1. amorphous InGaZnO4 (cooled at 3 K/ps), O atom (bonded to 2 In and 1 Zn; to 2 In, 1 Ga and 1 Zn without the defect; 3.93 Å from the defect) at an O vacancy (charge +2; the missing O was bonded to 1 In, 1 Ga and 2 Zn; nearest metals Zn at 1.8 Å, Zn at 1.8 Å, Ga at 2.7 Å, In at 3.0 Å and Zn at 3.0 Å): r²SCAN (remark: such values missed their lab check; a learned potential made the glass; includes a lasting rearrangement of the glass) nuclear quadrupole coupling constant C_Q of ¹⁷O 4.86 MHz, quadrupolar asymmetry parameter η_Q 0.24